First-principles data

Formula  Symmetry  System  Theory  Remark  Result  measured
rhombohedral GaAl3O6  R3  -  r2SCAN  -  lowest optical phonon frequency at Γ (imaginary shown as negative) 221.6 cm⁻¹  -
monoclinic PtNi3SiGe3  Pm  -  SevenNet-0 (machine-learned potential)  -  lowest optical phonon frequency at Γ (imaginary shown as negative) 62.86 cm⁻¹  -
cubic Cs3Sb  Fm-3m  -2.4% uniaxial strain along [110]  PBEsol  -  lowest optical phonon frequency at Γ (imaginary shown as negative) 40.07 cm⁻¹  -
FePdAgIn  F-43m  at 4 GPa  PBEsol  -  lowest optical phonon frequency at Γ (imaginary shown as negative) 125.4 cm⁻¹  -
rhombohedral ScYO3  R32  -  SevenNet-l3i5 (machine-learned potential)  -  lowest optical phonon frequency at Γ (imaginary shown as negative) 155.3 cm⁻¹  -
wurtzite GaN  P63mc  +1% biaxial strain in the (0001) plane, other dimensions held  PBEsol  -  lowest optical phonon frequency at Γ (imaginary shown as negative) 139.5 cm⁻¹; mean electronic dielectric constant ε∞ 5.963; n∞ (orientational average) 2.442  unstrained GaN (P63mc): refractive index 2.32 (at 1550 nm); unstrained GaN (wurtzite, P63mc): electronic permittivity 5.35 (high-frequency)
monoclinic HfPtSe4  P2/m  -  PBE+D3(BJ)  -  lowest optical phonon frequency at Γ (imaginary shown as negative) -83.39 cm⁻¹  -
orthorhombic PdCoSi2  Pmc21  -  SevenNet-l3i5 (machine-learned potential)  -  lowest optical phonon frequency at Γ (imaginary shown as negative) 75.89 cm⁻¹  -
tetragonal RuNiAl2  P4/mmm  -2% biaxial strain in the (001) plane  PBEsol  -  lowest optical phonon frequency at Γ (imaginary shown as negative) 176.9 cm⁻¹  -
Heusler MnCo2Si  Fm-3m  -  MACE-MPA-0 (machine-learned potential)  -  lowest optical phonon frequency at Γ (imaginary shown as negative) 230.1 cm⁻¹  -
tetragonal Fe3Pt2Co3  P-4m2  -  PET-OMat-S (machine-learned potential)  -  lowest optical phonon frequency at Γ (imaginary shown as negative) 89.19 cm⁻¹  -
MgMnTe2  P-3m1  -  PET-OMat-S (machine-learned potential)  not the ground state  lowest optical phonon frequency at Γ (imaginary shown as negative) 87.25 cm⁻¹  -
orthorhombic Ag6Cl5I  Cmmm  -  PET-OMat-S (machine-learned potential)  -  lowest optical phonon frequency at Γ (imaginary shown as negative) 22.85 cm⁻¹  -
NaLuZr2O6  Fm-3m  -  MACE-MPA-0 (machine-learned potential)  -  lowest optical phonon frequency at Γ (imaginary shown as negative) -329.1 cm⁻¹  -
CaPd2P2  I4/mmm  +3% biaxial strain in the (001) plane  r2SCAN  -  lowest optical phonon frequency at Γ (imaginary shown as negative) 77.68 cm⁻¹  -
hexagonal Mn6PbGe  P-6m2  -  SevenNet-0 (machine-learned potential)  -  lowest optical phonon frequency at Γ (imaginary shown as negative) 83.99 cm⁻¹  -